[DD-PBE0 on HSE06 geometries] 4H-carborundum (P63mc), Be_Si-Sc_Si pair, 4H polytype, charge -2, spin 1/2, on the hexagonal site of Si and the quasi-cubic site of Si, about Cs symmetry, nucleus: Si with 4 C at 1.83 to 1.90 Å, 1.83 Å from the atom with the most spin, mean of 2 alike (remark: the isotropic part lacks core polarization): A_iso(²⁹Si) = 27.5 MHz, anisotropic HF interaction constant b for ²⁹Si (defined by A∥ = a + 2b) = 0.35 MHz